thermal ALD of NbSi2 on Si-terminated NbSi2(10-12) from Nb(CH3O)5, then Si3H8 (doses: 10 Pa for 2 s then 100 Pa for 10 s, with 5 s purges) was studied in a mean-field microkinetic model on rev-vdW-DF2 (worse than guessing on published processes) (remark: this model missed its lab check; growth from the precursor alone may be false; the model has no sink for the precursor's carbon, so any that stays limits growth; saturation is unsure, as dense layers rebuild the surface; no growth of NbSi2, with solid C favoured; that may be false, as this functional puts deposition too far uphill; not yet steady), where its net Nb growth per cycle (300 °C) equals 0.00 atoms/nm² and its net Si growth per cycle (300 °C) equals 0.0077 atoms/nm².